First-principles data

- gallium(II) selenide (space group Pnnm): WC theoretical Eg^dir 1.313 eV [experiment: GaSe (phase not stated): smallest direct gap = 2.13 eV (single crystal, 10 K, direct, at zone centre, n=1 exciton energy plus binding energy, excitonic reflection spectrum)]
- SrPbCl6 (space group R-3m), on the lattice of SrPtCl6: rVV10 theoretical Eg^dir 0.585 eV